Task: estimate the DFT-PBEsol result for hcp-Ru STGB (11-21)[1-100] with H solute (one segregated atom for every 0.84 nm² of boundary) (remark: only its sign in r2SCAN was checked against measurements).
Answer: effect of solute on work of separation, per solute atom, Rice-Wang (positive = cohesion-enhancing, negative = embrittling), ground-state solute site on either fracture surface -0.92 eV

Task: estimate the DFT (r2SCAN) result for F-segregated Ir(111)/Ti(0001) coincidence interface (interfacial solute density of one atom per 1.02 nm², 16:13 surface cells in coincidence at 13.9°, titanium layer strained by 2.7% and 2.7%) (remark: this method missed its lab check; an idealized interface, with no sites tried inside the Ti; the interface's composition is only metastable; a lower structure may exist; a lower, rearranged form isn't counted; the conductor would break within itself first).
Answer: Rice-Wang change in work of separation per solute atom, solute on the Ir fracture surface (negative if embrittling) 1.29 eV and change in the Griffith work of interfacial separation due to the solute (solute on the Ir fracture surface) 0.20 J m⁻²

Task: estimate the DFT (r2SCAN) result for Mn at the Σ9 (114)[1-10] symmetric tilt grain boundary in bcc Mo (one solute atom per 0.84 nm²) (remark: only its sign was checked against measurements).
Answer: free-surface minus interface segregation energy per solute atom (Rice-Wang, negative = embrittling), with the solute at its as-cleaved surface site -0.48 eV and areal change in separation energy caused by the solute, with no solute rearrangement to other sites on the fracture surface -0.09 J m⁻²

Q: What does DFT-PBEsol give for interstitial C at the coincidence interface of Al3Sc(111) with Ru(0001) (one solute atom per 0.87 nm², matched at 3:13 surface cells, rotated by 16.1°, Ru strained by 2.7% and 2.7%) (remark: the same calculation in r2SCAN missed its lab check; an idealized interface, with no sites tried inside the Ru; the conductor would break within itself first)?
A: The Rice-Wang change in work of separation per solute atom, solute on the Ru fracture surface (negative if embrittling) is -0.77 eV.

Task: estimate the DFT (r2SCAN) result for Al-site Mn at the [1-10] symmetric tilt Σ3 (112) grain boundary in CsCl-type RuAl (one segregated atom for every 0.87 nm² of boundary) (remark: not checked against measurements; the host has moments that may be an artifact).
Answer: effect of solute on work of separation, per solute atom, Rice-Wang (positive = cohesion-enhancing, negative = embrittling), ground-state solute site on either fracture surface 0.04 eV, W_sep(segregated) − W_sep(clean), solute at the lowest-energy site on either fracture surface 0.01 J m⁻² and solute segregation energy to the free surface of RuAl, substitutional bulk reference, most favourable site on either fracture surface (negative favours segregation) -0.07 eV

Q: What does DFT (r2SCAN) give for Cu substituting for Co at the coincidence interface of Si-terminated CoSi2(111) with N-terminated WC-type TaN(0001) (Γ = 1/0.86 atoms/nm², 7:12 interface supercell, twisted by 10.9°, TaN lattice strained -2.2% and -2.2%) (remark: this method missed its lab check; an idealized interface, with no sites tried inside the TaN; a lower structure may exist; the clean interface may be only metastable; the conductor would break within itself first; the fracture surfaces are metastable)?
A: The Rice-Wang embrittlement energy per solute atom, signed negative for embrittlers and positive for cohesion enhancers, solute ending up on the CoSi2 fracture surface is -0.38 eV and the change in work of separation per unit area, solute on the CoSi2 fracture surface is -0.07 J m⁻².

Q: What does RPBE give for Bi dopant at the fcc-Cu Σ17[001](410) STGB (one segregated atom for every 0.79 nm² of boundary) (remark: only its sign in r2SCAN was checked against measurements)?
A: The effect of solute on work of separation, per solute atom, Rice-Wang (positive = cohesion-enhancing, negative = embrittling), ground-state solute site on either fracture surface is -1.13 eV.

Q: What does DFT (r2SCAN) give for Nb at the Mo/TaN coincidence phase boundary, (110) plane of Mo against the Ta-terminated (0001) plane of WC-type TaN (Γ = 1/1.05 atoms/nm², 15:14 interface supercell, twisted by 0.4°, TaN lattice strained 1.4% and -0.7%) (remark: this method missed its lab check; an idealized interface, with no sites tried inside the TaN; the host has moments that may be an artifact)?
A: The Rice-Wang embrittlement energy per solute atom, signed negative for embrittlers and positive for cohesion enhancers, solute ending up on the TaN fracture surface is 0.82 eV and the change in work of separation per unit area, solute on the TaN fracture surface is 0.12 J m⁻².

Q: What does DFT-PBEsol give for interstitial F at the coincidence interface of tetragonal MoSi2(110) with β-Si3N4(0001) (one solute atom per 0.53 nm², matched at 3:1 surface cells, rotated by 29.9°, Si3N4 strained by 3.1% and 2.8%) (remark: the same calculation in r2SCAN missed its lab check; an idealized interface, with no sites tried inside the Si3N4; the fracture surfaces are metastable; includes a transfer of charge that parted faces wouldn't have)?
A: The Rice-Wang embrittlement energy per solute atom, signed negative for embrittlers and positive for cohesion enhancers, solute ending up on the Si3N4 fracture surface is -1.95 eV.

Q: What does RPBE give for C at the coincidence-site-lattice (CSL) interface of Cu(111) and trigonal Ta2N(0001) with Ta termination (Γ = 1/0.72 atoms/nm², 13:9 interface supercell, twisted by 13.9°, Ta2N lattice strained -1.2% and -1.2%) (remark: the same calculation in r2SCAN missed its lab check; an idealized interface, with no sites tried inside the Ta2N; the conductor would break within itself first)?
A: The Rice-Wang change in work of separation per solute atom, solute on the Cu fracture surface (negative if embrittling) is 1.72 eV.

Q: What does DFT-PBEsol give for Cl substituting for Al at the coincidence interface of RuAl(110) with Ta-terminated WC-type TaN(0001) (Γ = 1/1.51 atoms/nm², 6:10 interface supercell, twisted by 24.7°, TaN lattice strained 1.6% and -0.5%) (remark: the same calculation in r2SCAN missed its lab check; an idealized interface, with no sites tried inside the TaN; the conductor would break within itself first)?
A: The Rice-Wang embrittlement energy per solute atom, signed negative for embrittlers and positive for cohesion enhancers, solute ending up on the RuAl fracture surface is -1.64 eV.

Q: What does DFT (r2SCAN) give for P substituting for Si at the coincidence interface of tetragonal MoSi2(110) with Ti-terminated TiN(111) (Γ = 1/0.71 atoms/nm², 4:9 interface supercell, twisted by 0.1°, TiN lattice strained 0.9% and 0.6%) (remark: this method missed its lab check; an idealized interface, with no sites tried inside the TiN; the conductor would break within itself first)?
A: The Rice-Wang embrittlement energy per solute atom, signed negative for embrittlers and positive for cohesion enhancers, solute ending up on the MoSi2 fracture surface is 0.23 eV and the change in work of separation per unit area, solute on the MoSi2 fracture surface is 0.05 J m⁻².